Compound, Symmetry, Case, Functional, Remark, Result
amorphous In2O3, -, "In atom (with a share of the trapped electrons; neighbours O at 2.09, 2.09, 2.14 and 2.63 Å; nearest metal In at 2.88 Å; 2.19 Å from the defect) at an O vacancy (charge 0; the missing O was bonded to 4 In; nearest metals In at 1.7 Å, In at 2.2 Å, In at 2.3 Å, In at 2.6 Å and In at 3.8 Å)", LAK ΔSCF on r2SCAN geometries, not checked against measurements; a learned potential made the glass; it may ionize in a larger cell; includes a lasting rearrangement of the glass, XPS chemical shift ΔEb of the In 3d level relative to its mean in the defect-free film -0.33 eV
oxygen vacancy near the Al₂O₃/Si(001) interface, -, "2.3 Å into the amorphous Al2O3 from interface 2, the lower (001) face of Si against Al2O3, at a site bonded to 3 Al, Fermi level at the VBM of Si, against O2 molecules", HSE06 hybrid DFT, one site in one model; not checked against measurements, formation energy of the defect with charge q = 0 6.28 eV
InGaZnO₄, P2/m, "W-on-In substitution adjacent to a Zn monovacancy, ordered-cation cell, In site, coordination number 6 (O), d_avg = 2.19 Å, M = 0 μB (q = +1), M = 1 μB (q = 0)", r2SCAN meta-GGA, one charge would lose its carrier to a band; such energies were too low in their lab check, "vertical defect-to-conduction-band transition energy, initial charge 0 0.60 eV; vertical transition energy for radiative hole capture, initial charge state 0 1.19 eV"
a-In–Ga–Zn–O with cation ratio In:Ga:Zn = 1:4:1, -, "Ga atom (bonded to 4 O; 2.64 Å from the defect) at an O vacancy holding two H (charge 0; as two H on metals; the missing O was bonded to 1 In, 1 Ga and 1 Zn; nearest metals Ga at 1.7 Å, Zn at 2.1 Å, In at 2.3 Å, Ga at 3.3 Å and Ga at 3.7 Å)", r2SCAN meta-GGA, not checked against measurements; a learned potential made the glass; with the core hole its sign may differ, "Ga 1s BE shift (initial state only) vs. mean Ga BE of the defect-free film 0.02 eV; Ga 1s binding energy shift without final-state effects, relative to the same atom in the absence of the defect 0.16 eV"
pristine Al(111), -, "ordered monolayer of the thiol C6HF5S (R-SH → RS* + ½ H2, R = pentafluorophenyl), 4.15 molecules/nm², 2 per cell", rev-vdW-DF2, this kind of calculation missed its lab check, "d_SAM (top uncoated-surface atom to top adsorbate atom, excl. H) 7.6 Å"
S on N's site with added H near the interface of Al2O3 on GaN(0001), -, "4.1 Å into the GaN from interface 1, the Ga face, (0001), of GaN against Al2O3", r2SCAN meta-GGA, one site in one model; shallow levels aren't counted; its depth differs with its charge, "q(EF = E_VBM), GaN 2 e; stable charge state at the CBM of GaN 0.00 e"
amorphous In-Ga-Zn oxide (In:Ga:Zn = 3:1:1), -, "O atom (bonded to 4 In; 3.64 Å from the defect) at an O vacancy holding one H (charge +1; as H on metal; the missing O was bonded to 4 In; nearest metals In at 2.1 Å, In at 2.3 Å, In at 2.3 Å, In at 2.5 Å and In at 3.1 Å)", LAK on r2SCAN geometries, such values missed their lab check; a learned potential made the glass, oxygen-17 quadrupolar coupling C_Q -1.41 MHz
"gallium zinc oxide (amorphous, 5 Ga per 1 Zn)", -, "O atom (bonded to 1 Ga and 2 Zn; 3.17 Å from the defect) at an O vacancy with one H 2.1 Å away (charge -1; as H on metal; the missing O was bonded to 3 Ga; the metals nearest to the vacant site are Ga at 1.5 Å, Ga at 1.6 Å, Ga at 2.1 Å, Ga at 3.2 Å and Zn at 3.3 Å)", LAK on r2SCAN geometries, such values missed their lab check; a learned potential made the glass; metals trap two of the electrons, oxygen-17 quadrupolar coupling C_Q 4.73 MHz
pristine Pt(111), -, "ordered monolayer of the phosphonic acid C8H19O3P (R-PO(OH)2 → RPO3* + H2, R = octyl), 5 molecules/nm², 1 per cell", optB88-vdW on rev-vdW-DF2 geometries, not checked against measurements, energy change per molecule on reaction of the gas with the uncoated surface (negative if energy is released) -0.72 eV
isolated Sb adatom on the bare GaN(101̄0) surface, -, -, rev-vdW-DF2, not checked against measurements, "adatom adsorption energy, E_ads = E(slab+atom) − E(slab) − E(atom) -2.444 eV"
amorphous SiO₂ with a surface OH density of 4.1 nm⁻², -, "band of the bend of OH bonded to Si (mixed with the motion of the slab's own bonds; the lower in wavenumber of 2 such; one mode per cell) at the reacting site before the step O-H* + SiCl4 → O-SiCl3* + HCl, slab model with a cell area of 1.5 nm²", r2SCAN+rVV10, "not checked against measurements; one small patch, and a learned potential made the glass; less sure, as it couples to atoms that were held", out-of-plane IR intensity per cell 20 km/mol
Ni(tmeda) adsorbed on Al-terminated NiAl(100), -, tmeda: tetramethylethylenediamine, optB88-vdW//rev-vdW-DF2, the same calculation in rev-vdW-DF2 missed its lab check, "formation energy relative to Ni(s), CH₄(g), NH₃(g) and H₂(g) 3.37 eV"
H-passivated Ge(001)-(2×1), -, "reaction GeH3SiH3(g) + H* → GeH3* + SiH4(g) (exchange with a surface group; the two bonds swap partners) at a surface Sn atom next to Ge, 2.56 nm² simulation cell", r2SCAN+rVV10, not checked against measurements, "Ea (relative to the adsorbed state) 1.68 eV; apparent activation energy (TS relative to the separated reactants) 1.33 eV; max(Ej − Ei) over all states i and later states j of the reaction path, including the desorbed state 1.68 eV"
"Co(CO)₃(NO) on CH₃-covered, Si-terminated CoSi₂(111) (CH₃ coverage 5.4 nm⁻²)", -, periodic surface cell of 1.12 square nanometres, RPBE//rev-vdW-DF2, the same calculation in rev-vdW-DF2 missed its lab check on clean surfaces; the surface itself rearranges; it binds differently on the clean surface, change in adsorption energy relative to the clean surface (positive = weaker binding) 0.47 eV
a-In–Ga–Zn–O with cation ratio In:Ga:Zn = 4:1:1, -, "O atom (bonded to 2 In, 1 Ga and 1 Zn; 3.44 Å from the defect) at an O vacancy with one H 3.2 Å away (charge -1; as H on metal; the missing O was bonded to 2 In, 1 Ga and 1 Zn; the metals nearest to the vacant site are Ga at 1.5 Å, In at 1.9 Å, In at 2.1 Å, Ga at 3.7 Å and In at 3.8 Å)", r2SCAN meta-GGA, "such values missed their lab check; a learned potential made the glass; it may ionize in a larger cell; metals trap two of the electrons, and in HSE06 such forms are almost never as stable as charge +1; includes a lasting rearrangement of the glass", oxygen-17 quadrupolar coupling C_Q -1.84 MHz; quadrupolar asymmetry parameter ηQ 0.83
gaseous AsOCl, -, name: chlorooxoarsenic, binary-encounter-Bethe (BEB) theory on G0W0 levels//ωB97X-D3(BJ), not checked against measurements, position of the maximum in the electron ionisation cross-section 74 eV